First-principles data

With RPBE//r2SCAN+rVV10, we obtain for a neutral Al atom on Si's site in hydrogen-covered 4H-SiC(11-20) (surface cell area 1.07 nm²) (remark: r2SCAN+rVV10 missed its lab check) a segregation energy from the fifth atomic layer to the top atomic layer (negative if favourable) of 0.40 eV, a segregation energy from the fifth atomic layer to the second atomic layer (negative if favourable) of 0.10 eV, a segregation energy from the fifth atomic layer to the third atomic layer (negative if favourable) of 0.00 eV, a segregation energy from the fifth atomic layer to the fourth atomic layer (negative if favourable) of 0.00 eV and a segregation energy from the fifth atomic layer to the top atomic layer, with that site's H gone to the gas as ½ H2 (negative if favourable) of -0.62 eV.
With harmonic transition-state theory on optB88-vdW//rev-vdW-DF2, we obtain for the bond-breaking step MoCl4* → MoCl3* + Cl* on chlorine-precovered molybdenum (110), 5.3 Cl nm⁻² (1.12 nm² surface supercell) (remark: the same calculation in rev-vdW-DF2 missed its lab check on clean surfaces' barriers; the layer rearranges into a higher form than its reference, and a lower one may exist; it may split as it lands; may be too fast, as any rise to the separated fragments isn't counted; further bonds break past the saddle) a log10 of the forward rate constant in s⁻¹ (200 °C) of 5.3, a log10 of the forward rate constant in s⁻¹ (300 °C) of 6.6 and a log10 of the forward rate constant in s⁻¹ (400 °C) of 7.6.
With r2SCAN with semicore states, we obtain for an In atom (bonded to 5 O at 2.04 to 2.35 Å) in amorphous InGaZnO4 of low density (5.24 g/cm³) (defect-free, quenched sample 7) (remark: such values missed their lab check, which had only other elements; a learned potential made the glass) a quadrupole coupling C_Q of ¹¹⁵In of 250 MHz.
Calculations on Ru(acac)(CO)2* dissociation on Ru(10-11) (forming Ru(CO)2* + acac*) (acac: acetylacetonate) with harmonic transition-state theory on optB88-vdW//rev-vdW-DF2 (remark: the same calculation in rev-vdW-DF2 missed its lab check on barriers) yield a log10 of the forward rate constant in s⁻¹ (200 °C) of -0.5, a log10 of the forward rate constant in s⁻¹ (300 °C) of 1.7, a log10 of the forward rate constant in s⁻¹ (400 °C) of 3.3 and a log10 of the backward rate constant in s⁻¹ (300 °C, per site at unit coverages) of 0.4.
With optB88-vdW//r2SCAN+rVV10, we obtain for the reaction O-[C3H9Si]* + Hf(NMe2)4 → O-Hf(NMe2)3* + [C3H9Si]NMe2 (Hf(NMe2)4 = tetrakis(dimethylamido)hafnium) at a full inhibitor layer of (dimethylamino)trimethylsilane (bound by SiMe3(NMe2) + H* → SiC3H9* + C2H7N; 2.5 per nm²) on amorphous HfO2 surface bearing 6.7 OH groups per nm² (1.19 nm² surface unit cell) (remark: not checked against measurements; an unconfirmed saddle; one patch of a glass that a learned potential made; other bonds change too) a transition-state energy (relative to the separated reactants) of 0.70 eV and an activation barrier (from the adsorbed state) of 1.92 eV.
With r2SCAN+rVV10, we obtain for adsorbed H2S on TMS-capped α-cristobalite SiO2(101), 2.4 O-TMS/nm² and 2.4 OH/nm² (undissociated, 0.61 molecules/nm²) (remark: not checked against measurements; one of several forms of this termination) an adsorption energy (negative if bound) of -0.48 eV.
With harmonic transition-state theory on r2SCAN+rVV10//rev-vdW-DF2, we obtain for the reaction Rh(CH2CHCH2)3* + O* → Rh(CH2CHCH2)2* + CH2CHCH2O* on Rh(111) (remark: the same calculation in rev-vdW-DF2 missed its lab check on barriers; a lower path, on which other bonds change too, may exist; only an estimate, as no saddle converged; the slab's lower magnetic state isn't used) a log10 of the forward rate constant in s⁻¹ (200 °C, per site at unit coverages) of 10.3, a log10 of the forward rate constant in s⁻¹ (300 °C, per site at unit coverages) of 10.7, a log10 of the forward rate constant in s⁻¹ (400 °C, per site at unit coverages) of 10.9 and a log10 of the backward rate constant in s⁻¹ (300 °C, per site at unit coverages) of -7.0.
Calculations on a Nb interstitial defect in diamond cubic silicon (charge 0, spin 1/2, about C3v symmetry, nucleus: Si with 4 Si at 2.31 to 2.35 Å, 4.84 Å from the atom with the most spin) with DD-PBE0 on HSE06 geometries (remark: sensitive to the k-mesh; the isotropic part lacks core polarization) yield an isotropic ²⁹Si hyperfine coupling a of -47.1 MHz and an axial ²⁹Si hyperfine coupling b (A∥ = a + 2b) of -4.79 MHz.
With CCSD(T)//ωB97X-D3(BJ), we obtain for the gas-phase DEA pathway of WF3(OH) with WF3⁻ as the ionic fragment and OH as the neutral fragment (remark: not checked against measurements) a thermochemical threshold energy at 0 K of 3.29 eV.
With rev-vdW-DF2, we obtain for cleavage of hydrogen from surface-bound AlH3, with AlH2 and H both staying adsorbed, on θ-CuAl2(001) terminated by aluminum (remark: this method puts whole depositions too far uphill) a reaction energy (each species adsorbed separately) of 0.17 eV.
With r2SCAN+rVV10, we obtain for tetragonal P42/nmc ZrO2 (coherent with the (111) plane of the polar phase at -2% biaxial strain, in its own most stable orientation) an effective coordination number of Zr of 6.6, a mean bond length of Zr of 2.147 Å, an effective coordination number of O of 3.3 and a mean bond length of O of 2.146 Å.
Calculations on the reaction Ru(EtCp)2 → C14H17Ru* + H* (by C-H scission, on the surface's metal atoms; Ru(EtCp)2 = bis(ethylcyclopentadienyl)ruthenium) on clean TiN (100) facet (1.16 nm² surface unit cell) with r2SCAN+rVV10 (remark: crowded by its periodic images) yield a Bader charge of the reacting C atom at the transition state of -0.28 e and a Bader charge of the reacting H atom at the transition state of -0.12 e.
Calculations on ferroelectric orthorhombic (Pca2_1) Hf0.5Zr0.5O2(111) sandwiched between short-circuited V(111) electrodes (6 cation layers, ordered cation arrangement, mismatch taken up by straining the bcc V, abrupt interfaces, no domain walls, P = 0 taken at cubic fluorite) with r2SCAN+rVV10 (remark: not checked against measurements) yield a mean out-of-plane polar cation-anion offset in the bulk of 0.17 Å.
With HSE, we obtain for Si on Zn's site next to a vacancy of Zn in wurtzite ZnO (P63mc) (charge +2, spin 1, about Cs symmetry, nucleus: O with 3 Zn at 2.00 to 2.01 Å, with the most spin, mean of 2 alike) a principal ¹⁷O hyperfine value (smallest in size) of 35.9 MHz, a principal ¹⁷O hyperfine value (middle in size) of 36.1 MHz, a principal ¹⁷O hyperfine value (largest in size) of -153 MHz and a core-polarization part of the isotropic ¹⁷O hyperfine coupling of 54.2 MHz.
With transition-state theory on optB88-vdW//r2SCAN+rVV10, we obtain for the reaction [C5H7O2]* + Mo(cht)(CO)3 → [C5H7O2]Mo(cht)(CO)2* + CO (Mo(cht)(CO)3 = tricarbonyl(cycloheptatriene)molybdenum) at a full inhibitor layer of acetylacetone (enol) (bound by Hacac + NH2* → C5H7O2* + NH3; 3.4 per nm²), less one molecule per cell, on a-Si3N4 with 4.3 NH2/nm² and 4.3 NH/nm² (1.16 nm² periodic slab, gas held at 10 Pa) (remark: not checked against measurements; its edge-sharing tetrahedra may be unusually reactive; one patch of a glass that a learned potential made; the slab has a lower form; with estimated vibrations) a log10 of the rate constant of desorption of the gaseous product in s⁻¹ (250 °C) of 13.0.
With rev-vdW-DF2//r2SCAN+rVV10, we obtain for Cl2 on the hydroxylated (0001) face of alpha-phase Al2O3 bearing 15.3 bridging OH nm⁻² (undissociated, 0.73 molecules/nm²) (remark: not checked against measurements) an adsorption energy (negative if bound) of -0.63 eV.
Calculations on the reaction NiCp(NO)* → Ni(NO)* + (Cp)* on Ni/Si-terminated NiSi(111) with optB88-vdW//rev-vdW-DF2 (remark: this method puts whole depositions too far uphill) yield a reaction energy (each species adsorbed separately) of -0.38 eV.
With r2SCAN-D4//ωB97X-D3(BJ), we obtain for the gas-phase ion-pair formation e⁻ + SnMe3(NCO) → SnMe3⁺ + NCO⁻ + e⁻ (remark: not checked against measurements) a thermochemical threshold energy at 0 K of 7.07 eV.
With rev-vdW-DF2, we obtain for diffusion of the Al vacancy along the coincidence interface of Al-terminated θ-CuAl2(001) with two sheets of graphene (graphene strained by 3.5% and -0.4% to fit a 3:20 surface-cell match at 15° rotation) (remark: the same calculation in r2SCAN missed its lab check; an idealized interface) a segregation energy from the same defect in bulk CuAl2 (negative if bound) of -0.47 eV.
With HISS, we obtain for V_O–2H complex near the interface of a-HfO2 on a-InGa3Zn2O8 (1.0 Å into the a-HfO2 from interface 1) (remark: one site in one model; not checked against measurements) a binding energy (positive if bound) relative to 2 free H atoms (charge 0 before and after) of 6.48 eV.
With optB88-vdW//r2SCAN+rVV10, we obtain for an inhibitor layer of trichloro(propyl)silane (bound by Si(nPr)Cl3 → SiC3H7Cl2* + Cl*) on clean (111) surface of copper (1.48 nm² surface unit cell) (remark: r2SCAN+rVV10 missed its lab check on layers' densities and losses) a saturation coverage (until sites run out or further molecules gain over 0.5 eV less than the first) of 2.0 molecules per nm².
With transition-state theory on HSE06-D3(BJ)//r2SCAN+rVV10, we obtain for the reaction O-H* + Si2H6 → O-SiH2(SiH3)* + H2 on amorphous Si2N2O substrate exposing 1.7 NH2, 3.4 OH and 3.4 NH sites per square nanometer (1.18 nm² periodic slab, gas held at 10 Pa) (remark: r2SCAN+rVV10 missed its lab check on sticking probabilities; its edge-sharing tetrahedra may be unusually reactive; one patch of a glass that a learned potential made; the slab has a lower form) a Arrhenius activation energy of the reaction from the adsorbed state (250 °C) of 1.33 eV, a log10 of the rate constant of the reaction from the adsorbed state in s⁻¹ (250 °C) of -0.8, a log10 of the reverse rate constant in s⁻¹ (250 °C) of -5.5 and a log10 of the reaction probability per collision (250 °C) of -11.9.
With LAK + Boltzmann transport with a constant mean free path, we obtain for rhombohedral La3 Pt4 (R-3, no. 148) (at the r2SCAN equilibrium geometry) (remark: the same calculation in r2SCAN missed its lab check; the mean Hall coefficient's sign depends on the scattering that is assumed) an ordinary weak-field Hall coefficient at 295 K (negative if electron-like) (field along a) of -5.87 ×10⁻¹⁰ m³/C, an ordinary weak-field Hall coefficient at 295 K (negative if electron-like) (field along c) of 5.56 ×10⁻¹⁰ m³/C and an ordinary weak-field Hall coefficient at 295 K (negative if electron-like) (averaged over directions) of -2.06 ×10⁻¹⁰ m³/C.
With HSE, we obtain for diffusion of interstitial B in zircon-type hafnium silicate (path: the lowest for long-range travel along one line, charge -1) (remark: a rival form or path lies close; not checked against measurements) a lowest principal value of the saddle's elastic dipole less the ground state's orientation average (positive if it expands the crystal) of -23.3 eV, a middle principal value of the saddle's elastic dipole less the ground state's orientation average (positive if it expands the crystal) of -10.1 eV and a highest principal value of the saddle's elastic dipole less the ground state's orientation average (positive if it expands the crystal) of 0.3 eV.